Computed values

An O atom (in C4H10O2Sb; bonded to C and Sb; accepting an H bond from O; one of 2 alike) of the adsorbed product of the step O-H* + Sb(OEt)3 → O-Sb(OEt)2* + EtOH on hydroxylated (0001) surface of α-Al2O3 with a bridging OH density of 15.3 nm⁻² (surface coverage 0.73 nm⁻²) was studied in PBEsol ΔSCF on r2SCAN+rVV10 geometries (remark: its lab check passed, but had no case like this; the product may have lower forms; less sure, as electrons probably drifted into a level that the hole pulls down), where its O 1s core-level binding energy (CLBE, from the surface's pre-adsorption vacuum level, aligned to one measured peak) equals 535.56 eV and its O 1s binding energy shift relative to the substrate peak equals 1.22 eV.
A surface O atom (bonded to 2 Hf, and to Hf of the adsorbate; 0.1 Å below the adsorbate-free surface's top heavy atom; O-Hf 2.15 to 2.21 Å, O-adsorbate Hf 2.00 Å) beside the adsorbed product of the step O-H* + (O)2Hf(NEtMe)2* → (O)3Hf(NEtMe)* + HNEtMe (earlier: Hf(NEtMe)4 binds at O-H and loses NEtMe as HNEtMe, then the grafted group loses NEtMe as HNEtMe to another O-H) on hydroxylated monoclinic HfO2(001), with 7.6 bridging OH per nm² (coverage 0.95 per nm²) was studied in PBEsol ΔSCF on r2SCAN+rVV10 geometries (remark: its lab check passed, but had no case like this; the product may have lower forms), where its O 1s core-level binding energy (CLBE, from the surface's pre-adsorption vacuum level, aligned to one measured peak) equals 535.74 eV and its O 1s binding energy shift relative to the substrate peak equals 0.34 eV.
A surface O atom (bonded to 3 Zr, and to B of the adsorbate; 1.0 Å below the adsorbate-free surface's top heavy atom) beside the adsorbed product of the step O-H* + BCl3 → O-BCl2* + HCl on hydroxylated (-111) surface of monoclinic ZrO2 with 4.5 bridging OH groups per nm² (surface coverage 0.75 nm⁻²) was studied in HSE06 ΔSCF on r2SCAN+rVV10 geometries (remark: its lab check passed, but had no case like this; the product may have lower forms), where its O 1s core-level binding energy (CLBE, from the surface's pre-adsorption vacuum level, aligned to one measured peak) equals 535.66 eV and its O 1s binding energy shift relative to the substrate peak equals 1.02 eV.
Within PBEsol ΔSCF on r2SCAN+rVV10 geometries, a surface O atom (bonded to Si, and to V of the adsorbate; 0.3 Å below the adsorbate-free surface's top heavy atom) beside the adsorbed product of the step O-VO(OiPr)2* + H2O → O-V(OH)2(OiPr)2* (earlier: VO(OiPr)3 binds at O-H and loses OiPr as iPrOH) on α-cristobalite SiO2(101) with 4.9 single silanols per nm² (coverage 0.61 per nm²) (remark: its lab check passed, but had no case like this; the product may have lower forms) is found to have an O 1s core-level binding energy (CLBE, from the surface's pre-adsorption vacuum level, aligned to one measured peak) of 536.95 eV and an O 1s binding energy shift relative to the substrate peak of -1.00 eV.